Calculated properties

Calculations on Ge2SrTe3 (space group P-3m1, #164) with r²SCAN (remark: without LO-TO splitting) yield an ω_max(Γ) of 160 1/cm.
With GGA-PBEsol, we obtain for Se4Sn5Te (space group I4/mmm, #139) (remark: without LO-TO splitting) an ω_max(Γ) of 138 1/cm.
Calculations on Hg2Mg2S5Zn (space group R3m, #160) (-0.75% biaxial strain in the (11-20) plane) with GGA-PBEsol (remark: without LO-TO splitting) yield an ω_max(Γ) of 388 1/cm.
With PET-MAD-S 1.6 (machine-learned potential), we obtain for Ge5Pb2Sn (space group R3m, #160) (remark: without LO-TO splitting) an ω_max(Γ) of 272 1/cm.